Simulation summary

diffusion of the pair of substitutional P and a vacancy on Si sites along the Σ11 (113)[1-10] symmetric tilt grain boundary in fluorite NiSi2 by r2SCAN meta-GGA (remark: not checked against measurements) -> segregation energy from the same defect in bulk NiSi2 (negative if bound) -0.85 eV